C9H6INO in P21/c, monoclinic by r2SCAN+rVV10 -> nearest-neighbour C–H distance 1.08 Å, nearest-neighbour O–N distance 1.29 Å, nearest-neighbour C–N distance 1.34 Å, minimum C–C interatomic distance 1.37 Å, nearest-neighbour C–I distance 2.12 Å
Mn3 Pt12 Rh1 in P4/mmm, tetragonal by r2SCAN -> nearest-neighbour Mn–Pt distance 2.76 Å, minimum Pt–Pt interatomic distance 2.76 Å, nearest-neighbour Rh–Pt distance 2.76 Å
SrCa5Mg4 in P4/mmm by r2SCAN -> nearest-neighbour Ca–Mg distance 3.43 Å, minimum Sr–Sr interatomic distance 3.99 Å
SrMnZrN3 in P21/m by r2SCAN -> nearest-neighbour Mn–N distance 1.87 Å, nearest-neighbour Zr–N distance 2.10 Å, nearest-neighbour Sr–N distance 2.59 Å
Ag3 Cl8 Tc1 in C222, orthorhombic by r2SCAN+rVV10 -> nearest-neighbour Tc–Cl distance 2.35 Å, nearest-neighbour Ag–Cl distance 2.51 Å
C9H4I2OS2 in P21/c by r2SCAN+rVV10 -> nearest-neighbour C–H distance 1.08 Å, nearest-neighbour C–O distance 1.23 Å, minimum C–C interatomic distance 1.36 Å, nearest-neighbour C–S distance 1.71 Å, nearest-neighbour C–I distance 2.07 Å
Co1 I2 O3 Sb2 in P-1, triclinic by r2SCAN+U+rVV10 -> nearest-neighbour Co–O distance 1.98 Å, nearest-neighbour Sb–O distance 2.02 Å, nearest-neighbour Co–I distance 2.67 Å, nearest-neighbour Sb–I distance 3.12 Å
C4H8CuN2O6 in P21/c, monoclinic by r2SCAN+U+rVV10 -> nearest-neighbour N–H distance 1.02 Å, nearest-neighbour H–C distance 1.10 Å, nearest-neighbour C–O distance 1.24 Å, nearest-neighbour Cu–O distance 1.96 Å
Ge2 Mg1 Mn1 O6 in C2/c, monoclinic by r2SCAN+U -> nearest-neighbour Ge–O distance 1.71 Å, nearest-neighbour Mg–O distance 2.06 Å, nearest-neighbour Mn–O distance 2.11 Å
Ga3 Ge1 Pd1 Rh1 Sc3 in P-6, hexagonal by r2SCAN -> nearest-neighbour Pd–Ga distance 2.57 Å, nearest-neighbour Rh–Ga distance 2.57 Å, nearest-neighbour Ga–Ge distance 2.68 Å, nearest-neighbour Sc–Rh distance 2.81 Å
Co1 Mn1 Rh6 in P4/mmm, tetragonal by r2SCAN -> minimum Rh–Rh interatomic distance 2.64 Å, nearest-neighbour Co–Rh distance 2.65 Å, nearest-neighbour Mn–Rh distance 2.67 Å
VRu3Si2 in P4/mmm by r2SCAN -> nearest-neighbour Ru–Si distance 2.49 Å, nearest-neighbour V–Ru distance 2.61 Å